Task: estimate the PBEsol on HSE06 geometries result for a substitutional silicon impurity at the hafnium site adjacent to a substitutional silicon impurity at the hafnium site (Si$_\text{Hf}$–Si$_\text{Hf}$) in o-HfO$_2$ (space group Pca2$_1$) (charge +1, spin 1/2, about C1 symmetry, nucleus: Hf with 7 O at 2.09 to 2.26 Å, 3.71 Å from the atom with the most spin) (remark: a lower, rearranged state exists; the electron may be partly the host's own; the isotropic part lacks core polarization).
Answer: isotropic ¹⁷⁷Hf hyperfine coupling a -4.69 MHz and axial ¹⁷⁷Hf hyperfine coupling b (A∥ = a + 2b) 0.20 MHz

Q: What does HSE06 give for a substitutional lanthanum impurity at the hafnium site adjacent to a substitutional tungsten impurity at the hafnium site (La$_\text{Hf}$–W$_\text{Hf}$) in ordered Hf$_{0.5}$Zr$_{0.5}$O$_2$ (space group Pc) (polar orthorhombic phase, Hf and Zr in alternate (001) planes, charge -1, spin 1, about C1 symmetry, nucleus: Hf with 7 O at 2.04 to 2.24 Å, 3.46 Å from the atom with the most spin) (remark: hardly checked against measurements for such a metal; the isotropic part lacks core polarization)?
A: The isotropic ¹⁷⁷Hf hyperfine coupling a is 6.94 MHz and the axial ¹⁷⁷Hf hyperfine coupling b (A∥ = a + 2b) is 0.30 MHz.